4H-silicon carbide, Si<sub>C</sub>–N<sub>C</sub> pair, 4H polytype, charge 0, spin 1/2, on the hexagonal site of C and the quasi-cubic site of C, about Cs symmetry by HSE (remark: this charge is never the stable one) -> summed spin population Σρ(C) 0.25 electrons, summed spin population Σρ(N) 0.06 electrons, summed spin population Σρ(Si) 0.69 electrons